Zr2N2O in I4/mmm (+2% (100) biaxial strain) was studied in evGW0@r2SCAN, where its theoretical minimum direct band gap equals 3.143 eV.
Within DFT (r2SCAN), Cs2HgSe2 in C2/m (biaxially strained by +2.4% in the (001) plane, cell otherwise fixed) is found to have an electron effective mass of 0.41 m₀.
LiAgScAlSe4 in Aem2 was studied in DFT (PBEsol), where its E − E(I-4 ordering) equals 48.82 meV/atom.
Within rev-vdW-DF2, CrCl6 in P-31m is found to have a V/N of 21 Å³/atom.
Within AM05, Fe6PtNi in P4/mmm (P4/mmm order with 33% unlike pairs) (remark: doubtful: it includes the strain energy of another functional's geometry) is found to have an E − E(Fm-3m ordering) of -15.96 meV/atom.
Within HLE16, HfZr2S3Se3 in Cm (+1.6% biaxial strain in the (001) plane) (remark: doubtful) is found to have an electron effective mass of 0.93 m₀.
Within PBEsol+DMFT, BaV2HfO6 in P4/mmm is found to have a highest long-lived on-site d-electron moment in the paramagnetic (PM) phase of 1.866 μB and a maximum equal-time d-shell moment of 2.129 μB.
VSn3S5Se3 in Cm was studied in DFT (PBEsol), where its V/N equals 23 Å³/atom.
CaMnAu2 in Fm-3m was studied in DFT (PBEsol), where its V/N equals 19 Å³/atom.
Within DFT (LDA), C10H10Br2O2 in Cc (pressure: 2 GPa) is found to have a harmonic mean of the directional hole effective masses of 3.098 m₀.
Within DFT (r2SCAN), Cs2KVBr6 in Fm-3m (no spin) (remark: doubtful: the average over energy may be far from the value at the Fermi level itself, and can even change the other way) is found to have an electronic density of states near the Fermi level (within about 0.4 eV) of 0.830 states/eV per atom.
Within TPSSh, wurtzite GaAs in P63mc (shear strain of +5.4% between the [0001] and [1-100] directions) is found to have a strong-absorption onset (α = 10 μm⁻¹) of 2.558 eV, a reflectivity R(λ = 589 nm) of 33.23 %, a refractive index n (λ = 589 nm) of 3.710, a k (589 nm) of 0.206, a refractive index n (λ = 193 nm) of 1.562 and a k (193 nm) of 2.937. As measured, unstrained GaAs (F-43m) has a refractive index of 3.37 (at 1600 nm).